Simulation summary

SOGGA predicts that Cs2LiCrH6 in P-3m1 (spins alternating (0001) planes) has a volume of 16 Å³ per atom.
MACE-MPA-0 (machine-learned potential) predicts that Co₇Ag in P6̄m2 has an elastic constant C44 of 55.76 GPa, a Poisson's ratio (Hill average) of 0.324, a longitudinal speed of sound in a polycrystal of 5.435 km/s, a transverse speed of sound in a polycrystal of 2.773 km/s and an elastic Debye temperature of 406.1 K.
HSE06+D3 predicts that C₄H₂₀B₄Cl₂N₂O₆ in P1̄ (uniaxial [010] strain of +0.8%) (remark: doubtful) has a hole mass (harmonic mean over directions) of 5.518 m_e.
LDA+U gives CaTiN₂O₈ in P3̄ a computed band gap of 2.5 eV.
SOGGA gives Ag2CdSnTeS2Se in Cm (-1.2% uniaxial strain along [010]) an energy relative to the unstrained cell of 0.516 meV/atom and a uniaxial stress, positive in tension of -0.483 GPa.
PET-OMat-S (machine-learned potential) predicts that Sn₄Se₃Te in Cmmm (biaxially strained by -1.2% in the (010) plane) has a volume of 28 Å³ per atom.
LAK gives chromous sulfide in P6₃/mmc (remark: not the ground state; doubtful) a mean Fermi velocity of 2.634 10⁵ m/s.
LDA predicts that CF₃I in Cmce has a volume of 18 Å³ per atom.
PBEsol+DMFT gives Mg₂ScNi₉ in R3̄m (biaxially strained by +2% in the (0001) plane) a computed band gap of 0.0 eV.
GFN1-xTB (tight binding) predicts that TaWMo₂Se₈ in P6̄m2 (remark: doubtful: it relaxed to a cell whose proportions differ from the given one's by over 8%) has a volume of 19 Å³ per atom.
PBEsol predicts that BaPtCdGa2 in I-4m2 has a volume of 22 Å³ per atom.
r2SCAN predicts that TiAg2Al in Fm-3m (on the lattice of TiCu2Al) has a bulk modulus of 302 GPa.